Calculated properties

Within CCSD(T)//ωB97X-D3(BJ), gaseous Si2Br6 (name: hexabromodisilane) is found to have a vertical ionization energy of 10.01 eV and an adiabatic ionization energy of 9.43 eV.
gaseous V(NtBu)H3 (name: (tert-butylimido)trihydridovanadium) was studied in CCSD(T)//ωB97X-D3(BJ) (remark: not checked against measurements), where its vertical ionization energy equals 10.39 eV, its vertical electron affinity equals 0.87 eV, its adiabatic electron affinity equals 1.53 eV and its anion vertical detachment energy equals 1.88 eV.
gaseous W(CO)4(py) (name: tetracarbonyl(pyridine)tungsten) was studied in ωB97M-V//ωB97X-D3(BJ) (remark: not checked against measurements), where its vertical ionization energy equals 6.99 eV, its vertical electron affinity equals 1.10 eV, its adiabatic electron affinity equals 1.50 eV and its anion vertical detachment energy equals 1.73 eV.
Within ωB97M-V//ωB97X-D3(BJ), gaseous SbMe2(OiPr) (name: isopropoxodimethylantimony) (remark: not checked against measurements) is found to have a vertical ionization energy of 8.52 eV and an adiabatic ionization energy of 8.00 eV.
Within r2SCAN-D4//ωB97X-D3(BJ), gaseous IrCp(vtms)(CO) (name: carbonyl(cyclopentadienyl)(vinyltrimethylsilane)iridium) (remark: not checked against measurements) is found to have a vertical ionization energy of 7.37 eV and an adiabatic ionization energy of 6.88 eV.
gaseous CrO2Et2 (name: diethyldioxochromium) was studied in CCSD(T)//ωB97X-D3(BJ) (remark: not checked against measurements; spin-contaminated), where its vertical ionization energy equals 10.53 eV.
gaseous Mo(acac)3 (name: tris(acetylacetonato)molybdenum) was studied in ωB97M-V//ωB97X-D3(BJ) (remark: not checked against measurements), where its vertical ionization energy equals 6.43 eV and its adiabatic ionization energy equals 5.77 eV.
gaseous TeCl(OSiMe3) (name: chloro(trimethylsiloxo)tellurium) was studied in r2SCAN-D4//ωB97X-D3(BJ) (remark: not checked against measurements), where its vertical ionization energy equals 8.02 eV, its adiabatic ionization energy equals 7.75 eV, its vertical electron affinity equals 0.55 eV, its adiabatic electron affinity equals 2.26 eV and its anion vertical detachment energy equals 3.25 eV.
Within ωB97M-V//ωB97X-D3(BJ), gaseous Hf(CF3)(OMe)3 (name: trimethoxo(trifluoromethyl)hafnium) (remark: not checked against measurements; probably too low, as the hole spreads too widely) is found to have a vertical ionization energy of 10.22 eV.
gaseous NbCl5(PMe3) (name: pentachloro(trimethylphosphine)niobium) was studied in ωB97M-V//ωB97X-D3(BJ) (remark: not checked against measurements), where its vertical ionization energy equals 9.59 eV, its adiabatic ionization energy equals 8.76 eV, its vertical electron affinity equals 2.64 eV, its adiabatic electron affinity equals 3.04 eV and its anion vertical detachment energy equals 3.28 eV.
Within ωB97M-V//ωB97X-D3(BJ), gaseous P(SiMe3)Cl2 (name: dichloro(trimethylsilyl)phosphine) (remark: not checked against measurements) is found to have a vertical ionization energy of 8.71 eV, an adiabatic ionization energy of 8.12 eV, an adiabatic electron affinity of 1.20 eV and an anion vertical detachment energy of 3.17 eV.
gaseous CoCp(C4H6) (name: (butadiene)(cyclopentadienyl)cobalt) was studied in B2GP-PLYP-D3(BJ)//ωB97X-D3(BJ) (remark: not checked against measurements; the double hybrid and the other functionals disagree; spin-contaminated), where its vertical ionization energy equals 8.09 eV and its adiabatic ionization energy equals 7.70 eV.
gaseous YCl3(OMe2) (name: trichloro(dimethyl ether)yttrium) was studied in CCSD(T)//ωB97X-D3(BJ) (remark: not checked against measurements), where its vertical ionization energy equals 11.01 eV, its adiabatic ionization energy equals 9.93 eV, its adiabatic electron affinity equals 0.48 eV and its anion vertical detachment energy equals 1.25 eV.
gaseous Mo(CO)5(thf) (name: pentacarbonyl(tetrahydrofuran)molybdenum) was studied in B2GP-PLYP-D3(BJ)//ωB97X-D3(BJ) (remark: not checked against measurements), where its vertical ionization energy equals 7.66 eV, its adiabatic ionization energy equals 7.39 eV, its vertical electron affinity equals 0.28 eV, its adiabatic electron affinity (the anion is in loosely held pieces) equals 0.98 eV and its anion vertical detachment energy (the anion is in loosely held pieces) equals 2.24 eV.
gaseous YEt2(OH) (name: diethyl(hydroxo)yttrium) was studied in PBE0-D3(BJ)//ωB97X-D3(BJ) (remark: not checked against measurements), where its vertical ionization energy equals 7.50 eV, its adiabatic ionization energy (the cation is rearranged) equals 6.89 eV, its adiabatic electron affinity (the anion is rearranged) equals 0.48 eV and its anion vertical detachment energy (the anion is rearranged) equals 0.79 eV.